First-principles data

- BiPS4 in I-4: PET-OMAD-S+D3(BJ) (machine-learned potential) lowest Γ-point phonon frequency excluding acoustic modes (imaginary reported as negative) 52.39 cm⁻¹
- CoO2Zn in P3m1, P3m1 ordered phase, 50% dissimilar pairs: DFT (PBE) (remark: doubtful) density of states within about 0.4 eV of the Fermi energy 0.378 states/eV per atom, spin polarisation near the Fermi level -82.05 %
- Ba4TeSe3 in Pm-3m: MACE-MPA-0 (machine-learned potential) (remark: without LO-TO splitting) highest optical phonon frequency at Γ 122 cm⁻¹
- CrPtTe4 in P2/m, at 8 GPa: rev-vdW-DF2 maximum first-shell Cr–neighbour separation r_max 2.643 angstrom, ΔV/V -10.56 %